Simulation summary

clean Ru(0001) surface, band of the skeletal bend at CH bonded to two C and two Ru (mixed with the skeletal bend at CH bonded to two C and Ru; Ru-C stretch of CH bonded to two C and Ru; one mode per cell) at the reacting site before the step C5H5* → C5H4* + H* (earlier: Cp is adsorbed alone), cell covering 1.0 square nanometres by r²SCAN+rVV10 → share of the named motion in the band 46 %
Ga₂O₃ in the amorphous state, Ga atom (bonded to 5 O; 3.42 Å from the defect) at interstitial H (charge -1; as a hydroxyl; nearest metals Ga at 2.5 Å, Ga at 2.5 Å, Ga at 2.7 Å, Ga at 2.9 Å and Ga at 3.1 Å) by HSE06 on r²SCAN geometries (remark: such values missed their lab check; a learned potential made the glass; metals trap two of the electrons) → quadrupole coupling C_Q of ⁷¹Ga -15.2 MHz
inward diffusion of C on Si/Ti-terminated TiSi₂ (C54) (131), axes a < b < c, 1.4 C atoms/nm², from its most stable site up to 2.15 Å deep to that 2.15 to 4.3 Å deep by rev-vdW-DF2 + harmonic transition-state theory (remark: not checked against measurements; a host atom moved far off its site) → log10 of the rate constant in s⁻¹ (200 °C) -2.9, log10 of the rate constant in s⁻¹ (300 °C) -0.1, log10 of the rate constant in s⁻¹ (400 °C) 1.8
α-cristobalite SiO₂(101) slab bearing 4.9 single silanols (≡Si-OH) per square nanometer of surface, band of the O-H stretch of OH bonded to Hf and Si (one mode per cell) at the reacting site after the step Hf-O-H* + SiH(NMe2)3 → Hf-O-SiH(NMe2)2* + HNMe2 (earlier: HfCl4 binds at O-H and loses Cl as HCl, then H2O replaces the grafted group's Cl with OH, releasing HCl (three times)), cell covering 1.6 square nanometres by DFT-PBEsol (remark: such values missed their lab check in r2SCAN+rVV10; the product may have lower forms) → harmonic wavenumber 3556 cm-1
amorphous HfO2 with 6.7 OH per nm², band of the O-H stretch of hydrogen-bonded OH bonded to two Hf (the higher in wavenumber of 2 such; one mode per cell) at the reacting site after the step O-HfCl3* + H2O → O-HfCl2(OH)* + HCl (earlier: HfCl4 binds at O-H and loses Cl as HCl), 1.2 nm² cell by r²SCAN+rVV10 (remark: not checked against measurements; one small patch, and a learned potential made the glass; the product may have lower forms) → infrared intensity (per cell, field normal to the surface) 27 km/mol
gas-phase ion-pair formation e⁻ + AsH2(NMe2) → AsH2⁻ + NMe2⁺ (rearranged) + e⁻ by PBE0-D3(BJ)//ωB97X-D3(BJ) (remark: not checked against measurements) → thermochemical threshold energy at 0 K 6.90 eV
dissociation of adsorbed HCHO into adsorbed CH₂ and O on CH₂CHCH₂-precovered Rh(111) (3.0 CH₂CHCH₂ per nm²), 1.01 nm² of surface per periodic cell by optB88-vdW//rev-vdW-DF2 (remark: not checked against measurements) → reaction energy (each species adsorbed separately) -0.09 eV
C₂H₆ adsorbed on amorphous Al₂O₃ with 7.2 F per nm², molecular adsorption, coverage 0.90 nm⁻² by RPBE-D3//r²SCAN+rVV10 (remark: not checked against measurements; one small patch, and a learned potential made the glass; the surface is metastable, as it has a lower form) → adsorption energy (negative if bound) -0.32 eV
AlH(N(CH₃)₂)2 on the Al-terminated NiAl(100) surface by r²SCAN+rVV10//rev-vdW-DF2 (remark: the same calculation in rev-vdW-DF2 missed its lab check on binding energies) → harmonic free energy of adsorption at 10 Pa (200 °C) -2.12 eV, harmonic free energy of adsorption at 10 Pa (300 °C) -1.80 eV, harmonic free energy of adsorption at 10 Pa (400 °C) -1.49 eV
Ce-substituted Pbca ZrO₂ (antipolar orthorhombic), Ce/(all cations) = 12.5%, on a (111) polar-phase template at 0% epitaxial strain, in its own energetically favored orientation, one Zr₂₈Ce₄O₆₄ quasirandom configuration by HSE06 on r²SCAN+rVV10 geometries (remark: not checked against measurements) → highest filled level relative to the polar Pca21 film's (aligned at the anions) -0.11 eV, lowest empty level relative to the polar Pca21 film's (aligned at the anions) -0.01 eV
wurtzite GaN (P6₃mc, No. 186), (P_N + Fᵢ) complex, Cs-symmetric defect, net charge +1 by DFT-r2SCAN → bond length F-P (at the defect) 1.670 Å, net spin moment 0 μB